Simulation summary

formula & symmetry & case & method & remark & result \\
\hline
Si4Se & Cmcm & - & r2SCAN+rVV10 & - & net spin moment 0.00 μ_B/atom \\
Sc2Hf3Ir3Cu2Sn2Sb3 & Imm2 & (051) surface & r2SCAN & may be polar & surface formation energy 1.70 J/m^2 \\